crystal & space group & functional & VB1–VB2 splitting [eV] \\
\hline
monoclinic PdHg$_{2}$Rb$_{2}$Cl$_{8}$ & C2/m & r2SCAN+rVV10 & 0.05 \\
KAgSeO4 & P31c & r2SCAN meta-GGA & 0.00 \\
RbInAl2Cl8 & R-3 & r2SCAN+rVV10 & 1.00 \\
orthorhombic AlSc$_{3}$Se$_{6}$ & Cmc2$_{1}$ & r2SCAN meta-GGA & 0.18 \\
rhombohedral BaZn$_{3}$V$_{2}$O$_{10}$H$_{2}$ & R$\bar{3}$m & r2SCAN meta-GGA & 0.00 \\
orthorhombic LiNaK$_{2}$Te$_{2}$ & Ibam & r2SCAN+rVV10 & 0.00 \\
orthorhombic AlScAg$_{2}$Se$_{4}$ & Pmn2$_{1}$ & r2SCAN+rVV10 & 0.02 \\
monoclinic InTlCs$_{2}$I$_{4}$ & P2/m & r2SCAN+rVV10 & 0.53 \\
rhombohedral Sr$_{3}$N$_{2}$ & R$\bar{3}$c & r2SCAN meta-GGA & 0.00 \\
triclinic C$_{18}$H$_{12}$Lu$_{2}$O$_{14}$ & P$\bar{1}$ & r2SCAN+rVV10 & 0.22 \\
monoclinic GaBiLi$_{4}$O$_{6}$ & C2 & r2SCAN meta-GGA & 0.00 \\
monoclinic RbCsSiTeSeS & C2/m & r2SCAN+rVV10 & 0.12 \\